DFT results

compound, system, method, remark, ¹⁷O quadrupolar coupling constant C_Q [MHz]
amorphous In-Ga-Zn oxide (In:Ga:Zn = 1:2:1), "O atom (bonded to 2 Ga and 2 Zn; 3.97 Å from the defect) at an O vacancy holding two H (charge 0; as two H on metals; the missing O was bonded to 1 In, 1 Ga and 1 Zn; nearest metals Zn at 1.8 Å, Ga at 2.1 Å, In at 2.6 Å, Ga at 3.1 Å and Ga at 3.2 Å)", HSE06 on r2SCAN geometries, such values missed their lab check; a learned potential made the glass, 4.07